An O atom (bonded to 2 In and 1 Ga; 3.62 Å from the defect) at an O vacancy holding one H (charge -1; as H on metal; the missing O was bonded to 2 In and 1 Zn; nearest metals In at 1.6 Å, In at 2.1 Å, In at 2.2 Å, Zn at 2.6 Å and Zn at 3.1 Å) in amorphous oxide with a metal composition of In:Ga:Zn = 3:1:1 was studied in DFT-r2SCAN (remark: not checked against measurements; a learned potential made the glass; it may ionize in a larger cell; metals trap two of the electrons, and in HSE06 such forms are almost never as stable as charge +1; without the cell's charged background, about 0.2 eV higher per unit of positive charge; with the core hole its sign may differ), where its initial-state O 1s core-level binding energy shift relative to the O average in the defect-free film equals -0.26 eV and its initial-state contribution to the O 1s binding energy shift, referenced to the same atom with no defect present equals 0.16 eV.
Within DFT-r2SCAN, an O atom (bonded to 1 In, 1 Ga and 2 Zn; 2.72 Å from the defect) at an O vacancy holding two H (charge +2; as one H on metal and a hydroxyl; the missing O was bonded to 1 In and 2 Ga; nearest metals Ga at 1.9 Å, Ga at 2.1 Å, In at 2.3 Å, Zn at 2.9 Å and Zn at 3.1 Å) in amorphous InGaZnO₄ (a-InGaZnO₄) (remark: not checked against measurements; a learned potential made the glass; includes a lasting rearrangement of the glass; without the cell's charged background, about 0.2 eV higher per unit of positive charge; with the core hole its sign may differ) is found to have an initial-state O 1s core-level binding energy shift relative to the O average in the defect-free film of 0.40 eV and an initial-state contribution to the O 1s binding energy shift, referenced to the same atom with no defect present of 0.02 eV.
Within DFT-r2SCAN, an O atom (bonded to 2 In and 1 Zn; 3.23 Å from the defect) at an O vacancy (charge 0; the missing O was bonded to 2 In and 2 Zn; nearest metals Zn at 1.6 Å, Zn at 1.8 Å, In at 1.9 Å, In at 2.8 Å and Zn at 2.9 Å) in amorphous ternary oxide containing indium and zinc in a mole ratio of 1 to 3 (remark: not checked against measurements; a learned potential made the glass; with the core hole its sign may differ) is found to have an initial-state O 1s core-level binding energy shift relative to the O average in the defect-free film of -0.41 eV and an initial-state contribution to the O 1s binding energy shift, referenced to the same atom with no defect present of 0.05 eV.
Within DFT-r2SCAN, an O atom (bonded to 3 Ga; to 4 Ga without the defect; 2.73 Å from the defect) at an O vacancy (charge +2; the missing O was bonded to 3 Ga and 1 Zn; nearest metals Ga at 2.1 Å, Ga at 2.3 Å, Ga at 2.8 Å, Zn at 2.9 Å and Ga at 3.1 Å) in amorphous ternary oxide containing gallium and zinc in a mole ratio of 5 to 1 (remark: not checked against measurements; a learned potential made the glass; includes a lasting rearrangement of the glass; without the cell's charged background, about 0.2 eV higher per unit of positive charge; with the core hole its sign may differ) is found to have an initial-state O 1s core-level binding energy shift relative to the O average in the defect-free film of 0.67 eV and an initial-state contribution to the O 1s binding energy shift, referenced to the same atom with no defect present of 0.29 eV.